Simulation summary

compound & symmetry & case & theory & remark & result & experimental value \\
\hline
monoclinic La1 Ni1 S3 Sc1 & P2_1/m, #11 & P-on-S substitution (4-fold site), 1 in every 12 substituted & DFT (r2SCAN) & - & lattice constant a 7.785 Å; b 3.785 Å; lattice parameter c 8.357 Å; mean distance between the dopant and its 4 nearest neighbours 2.330 Å; lattice volume change on a per-atom basis 0.464 % & - \\
trigonal Bi1 Rh2 Te3 & P-3, #147 & P-on-Te substitution, 1 in every 18 substituted & DFT (r2SCAN) & - & lattice constant a 7.829 Å; lattice parameter c 5.671 Å; mean distance between the dopant and its 3 nearest neighbours 2.243 Å; lattice volume change on a per-atom basis 0.344 % & - \\
La2Y2Zn3Ga & R3m & - & DFT (PBEsol) & - & formation energy -0.37 eV per atom & - \\
orthorhombic Al2 Mo3 W3 & Pmm2, #25 & - & EAM (force field) & - & isotropic shear modulus μ (Hill approximation) 112.3 GPa; aggregate Young's modulus Y (VRH) 294.7 GPa; νH 0.312; longitudinal wave velocity of the polycrystalline aggregate 6.065 km s⁻¹; polycrystalline shear wave velocity 3.170 km s⁻¹; θD^el 413.9 K & - \\
orthorhombic Ba1 Co1 Ga4 & Pmma, #51 & Au-on-Co substitution, 1 in every 4 substituted & DFT (r2SCAN) & - & energy of substitution -0.15 eV & - \\
rutile MgF2 & P42/mnm & - & WC & - & calculated largest gap near EF 6.969 eV; calculated energy of the lowest unoccupied state relative to the highest occupied state 6.969 eV & band gap 12.2 eV \\
B-Nb2O5 & C2/c & Se substituting for Nb, 1 in 8 & DFT (r2SCAN) & - & net spin magnetic moment per cell 1 μ_B; maximum spin magnetic moment on a single atom 0.148 μ_B & - \\
L12 Ni3Fe & Pm-3m & Ir substituting for Ni, 1 in 24 & hybrid DFT (HSE06) & doubtful & net spin magnetic moment per cell 47.4 μ_B & - \\
tetragonal Hf3 Si2 & P4/mbm, #127 & Mg-on-Hf substitution (4-fold site), 1 in every 24 substituted & DFT (PBEsol) & - & N(E) within ~0.4 eV of EF 0.624 states/eV per atom & - \\
monoclinic Cs3 La3 S1 Te5 & Cm, #8 & - & PET-OMAD-S (machine-learned potential) & - & formation energy -1.42 eV per atom & - \\
monoclinic Bi1 Te2 & C2/m, #12 & P-on-Te substitution (site 3 of 4), 1 in every 24 substituted & PET-OMAD-S+D3(BJ) (machine-learned potential) & - & energy of substitution 0.58 eV & - \\
trigonal Co1 Si1 Ti1 & P31m, #157 & Rh-on-Ti substitution, 1 in every 9 substituted & DFT (r2SCAN) & - & N(E) within ~0.4 eV of EF 0.634 states/eV per atom & - \\